DFT results

When rhombohedral CoNiF$_6$ [R-3] is calculated with r²SCAN, the formation enthalpy is -2.05 eV per atom.